tetragonal Sr4Ag4Te3SBr4 (space group I4mm, No. 107)
functional: LDA
remark: doubtful: it includes the strain energy of another functional's geometry
energy of mixing from SrAgTeBr and SrAgSBr in the P4/nmm structure: -2.455 meV/atom